{"formula": "α-cristobalite SiO2(101) with 2.4 OSiMe3 and 2.4 OH per nm²", "case": "Cl atom (bonded to Zr; accepting an H bond from O; one of 4 alike) of intact adsorbed ZrCl4, coverage 0.61 per nm²", "xc": "PBEsol ΔSCF on r2SCAN+rVV10 geometries", "remark": "not checked against measurements; one of several forms of this termination", "EB(Cl 2p3/2) − EB(Cl 2p3/2, Cl bonded to Zr in ZrCl₄ gas) [eV]": -1.99}
{"formula": "InGaZnO₄", "sg": "P2/m", "case": "O-Al pair (Oᵢ–Al_Ga), Ga and Zn ordered in rows, charge +1, spin 1/2, about Cs symmetry, nucleus: O with 1 O at 1.31 Å and 2 In at 2.27 Å, part of the defect, 1.31 Å from the atom with the most spin", "xc": "PBEsol on HSE06 geometries", "¹⁷O isotropic hyperfine coupling constant [MHz]": -15.7, "anisotropic ¹⁷O hyperfine coupling constant b (A∥ = a + 2b) [MHz]": -63.0, "¹⁷O nuclear quadrupole coupling e²Qq/h [MHz]": 14.4, "net unpaired spin inside the atomic Voronoi polyhedron [electrons]": 0.361}
{"formula": "gaseous LaCl3(NH2Me)", "xc": "PBE0-D3(BJ)", "total dipole moment [D]": 3.09, "E_HOMO [eV]": -8.43, "calculated HOMO-LUMO separation [eV]": 7.15, "ZPE [kJ mol⁻¹]": 182.8, "standard molar entropy at 298 K [J/(mol K)]": 447, "calculated harmonic wavenumber of the strongest IR absorption band [1/cm]": 305}
{"formula": "bare NiAl (110) substrate", "case": "O atom (bonded to H and C, and to Al of the surface; donating an H bond to O) of intact adsorbed hexafluoroacetylacetone (enol), adsorption density 1.08 nm⁻²", "xc": "RPBE ΔSCF on r2SCAN+rVV10 geometries", "remark": "not checked against measurements", "core-level O 1s binding-energy shift (relative to O bonded to H and C in gaseous Hhfac, after adding the adsorbate-free surface's work function) [eV]": -2.47}
{"formula": "dissociation of adsorbed cyclo[CH₂CH₂CH₂CH₂CH₂CH₂CH₂CH] into cyclo[CH₂CH₂CH₂CH₂CH₂CH₂CHCH]* and H* on Ir(211)", "xc": "rev-vdW-DF2", "remark": "this method missed its lab check", "Ea from the adsorbed reactant [eV]": 0.31}
{"formula": "beta-Ga₂O₃", "case": "N dopant on an O site (N_O), O site, CN = 3 (Ga), d_avg = 1.87 Å, M = 0 μB (q = +1), 1 μB (q = 0)", "xc": "HSE06", "(+1/0) CTL above the VBM [eV]": 1.61, "(+1/0) CTL below the CBM [eV]": 2.60}
{"formula": "hydrogen–strontium neutral-atom pair in isolation", "case": "interaction energy as a fraction of the bare internuclear repulsion, lowest state identified", "xc": "scalar-relativistic r2SCAN", "remark": "not checked against measurements", "ratio of the interatomic potential to the unscreened nuclear Coulomb repulsion at 1.2 Å": 0.0102, "ratio of the interatomic potential to the unscreened nuclear Coulomb repulsion at 1.3 Å": 0.00625, "ratio of the interatomic potential to the unscreened nuclear Coulomb repulsion at 1.4 Å": 0.00291, "ratio of the interatomic potential to the unscreened nuclear Coulomb repulsion at 1.5 Å": 0.000117, "ratio of the interatomic potential to the unscreened nuclear Coulomb repulsion at 1.6 Å": -0.00218}
{"formula": "β-Si3N4(0001) with 6.0 NH2 and 6.0 NH per nm²", "case": "N atom (in Cl3H2NTa; bonded to 2 H and Ta) of the adsorbed product of the step N-TaCl4* + NH3 → N-TaCl3(NH2)* + HCl (earlier: TaCl5 binds at N-H and loses Cl as HCl), coverage 0.67 per nm²", "xc": "r2SCAN+rVV10", "remark": "the product may have lower forms", "bond length d(N-H) [Å]": 1.01, "bond length d(N-Ta) [Å]": 2.01, "z − z(top heavy atom of the adsorbate-free surface) [Å]": 2.5}